DFT results

Crystal, Symmetry, Method, Result
TlYMnSe3, Cmcm, r2SCAN+rVV10, Mn–Se nearest-neighbor distance 2.48 angstrom; Y–Se nearest-neighbor distance 2.87 angstrom; Tl–Se nearest-neighbor distance 3.34 angstrom
Ba3Au4In4, I-43m, DFT (r2SCAN), Au–In nearest-neighbor distance 2.68 angstrom; Ba–Au nearest-neighbor distance 3.54 angstrom
Sr3Pd4In2, C2/m, DFT (r2SCAN), Pd–In nearest-neighbor distance 2.69 angstrom; Sr–Pd nearest-neighbor distance 3.11 angstrom
ZrTi2Ni4As4, Pm, DFT (r2SCAN), Ni–As nearest-neighbor distance 2.32 angstrom; Ti–As nearest-neighbor distance 2.50 angstrom; Zr–As nearest-neighbor distance 2.70 angstrom
V12WAl3, Pmmm, DFT (r2SCAN), minimum V–V interatomic distance 2.26 angstrom; V–Al nearest-neighbor distance 2.66 angstrom; V–W nearest-neighbor distance 2.67 angstrom
Cu2AgAu, P4/mmm, DFT (r2SCAN), Cu–Ag nearest-neighbor distance 2.69 angstrom; Cu–Au nearest-neighbor distance 2.69 angstrom
ScRh4Ga3, R-3m, DFT (r2SCAN), Rh–Ga nearest-neighbor distance 2.52 angstrom; Sc–Rh nearest-neighbor distance 2.68 angstrom
ZrBi2, Pnnm, r2SCAN+rVV10, Zr–Bi nearest-neighbor distance 3.03 angstrom; minimum Bi–Bi interatomic distance 3.08 angstrom